Calculated properties

CoPTa4 (P4/mcc), (101) facet, 7.7 Å thick film
functional: HSEsol
density of states within about 0.2 eV of the Fermi energy: 0.559 states/eV per atom

Au4Zn (R-3m), (0001) facet, 11.4 Å thick film
functional: r²SCAN
avg. NN distance rNN: 2.764 angstrom
film thickness (nucleus to nucleus): 8.997 angstrom
shortest interatomic distance d_min: 2.660 angstrom

Na2O4RbRe (I-4)
functional: GGA-PBEsol
formation enthalpy: -1.63 eV atom⁻¹

Ge2Ir2TaV (Pm), neutral Ir-on-Ta antisite defect (Ir_Ta) (site 2 of 4), 48-atom cell, μi = μi(pure element)
functional: HSE
ΔEf: 3.07 eV